Computed values

compound & symmetry & functional & C11 [GPa] & C12 [GPa] & C13 [GPa] & C33 [GPa] & C44 [GPa] \\
\hline
vanadium phosphide V$_{12}$P$_{7}$ & P$\bar{6}$, No. 174 & r2SCAN & 343 & 144 & 146 & 343 & 143 \\